| formula | symmetry | case | theory | remark | result |
|---|---|---|---|---|---|
| MgCu4In | F-43m | - | r²SCAN | - | volume 14 Å³/atom |
| Mn₂Ti Laves phase | - | - | r²SCAN | - | D_calc 6.15 g/cm³; cohesion energy 3.85 eV per atom; N(EF) 0.56 per eV per atom |
| (101) tetragonal Pt₂DySi₂ surface | I4/mmm | - | r²SCAN | - | surface energy per unit area 1.4 J m⁻² |
| Cd4SeS3 | Pmn21 | (120) surface | r²SCAN+rVV10 | - | surface energy per unit area 0.5 J m⁻² |
| (101̄1) hexagonal AlTi₂ surface | P6₃/mmc | - | r²SCAN | - | surface energy per unit area 2.2 J m⁻² |
| hexagonal Cd₃Ag | P6̄m2 | - | r²SCAN | - | D_calc 9.21 g/cm³; decomposition energy (negative if stable) 20 meV atom⁻¹; cohesion energy 1.55 eV per atom; N(EF) 0.27 per eV per atom |
| tetragonal ThAsTe | P4/nmm | - | r²SCAN+rVV10 | - | volume 27 Å³/atom |
| trigonal Ag₂BaO₂ | P3̄m1 | - | AFQMC on the volume (with the RPA's size correction) | - | AFQMC atomic volume 17.33 Å³/atom; AFQMC volume correction 0.4 %; B0 (AFQMC) 81.3 GPa |
| orthorhombic NiTaB₂ | Pnma | - | r²SCAN | - | formation energy per atom -0.7 eV per atom |
| tetragonal SnGa₄Sb₂Se | I4̄ | - | r²SCAN+rVV10 | - | bulk modulus K 53 GPa |
| tetragonal SnIn₂Te | I4̄2d | - | r²SCAN+rVV10 | - | calculated band gap 0.1 eV |
| Ni5Si2 | Cccm | - | r²SCAN | - | G 62 GPa; Young modulus 171 GPa |
| Ba(H2Se)(SeH)2 | Pmc21 | - | r²SCAN+rVV10 | - | G 9 GPa; Young modulus 24 GPa |
| hexagonal Mn₂Mg | P6₃/mmc | - | r²SCAN | - | magnetic moment per atom 0.0 μ_B/atom |
| trigonal Cd₂CaP₂ | P3̄m1 | - | r²SCAN+rVV10 | - | formation energy per atom -0.7 eV per atom |
| monoclinic Mo₄BaSb₂O₁₆ | C2/c | - | r²SCAN+rVV10 | - | bulk modulus K 34 GPa |
| cubic Pb₃SiTe₄ | Pm3̄m | - | r²SCAN+rVV10 | - | G 30.5 GPa; Young modulus 75 GPa |
| h-yttrium indium oxide | - | - | HSE06 | - | calculated lowest direct bandgap 3.87 eV |
| monoclinic V₈Pd₂O₁₅ | C2/c | - | r²SCAN | - | formation energy per atom -2.2 eV per atom |
| orthorhombic SnScNaO₄ | Pmc2₁ | - | r²SCAN | - | formation energy per atom -2.6 eV per atom |
| orthorhombic Sc₃Se₂ | Pnma | - | r²SCAN | - | calculated band gap 0.0 eV |
| monoclinic Rh₂Ru₃FeTi₂B₂ | P2/m | - | r²SCAN | - | volume 12 Å³/atom |
| monoclinic V₃Ca₂O₈ | C2/m | - | HSE06 | the magnetic order is undecided | largest atom-resolved magnetic moment 0.79 Bohr magnetons; spontaneous magnetization 0.22 T; E(lowest non-FM order) − E(FM) 0.0 meV per magnetic atom |
| ScV2O6 | Cm | - | r²SCAN+U | - | largest atom-resolved magnetic moment 0.70 Bohr magnetons; spontaneous magnetization 0.00 T; E(lowest non-FM order) − E(FM) -19 meV per magnetic atom |